According to evGW0@r2SCAN, AgLiWO4 (space group I-4) (on the lattice of NaLiWO4) has a calculated smallest direct gap of 5.782 eV.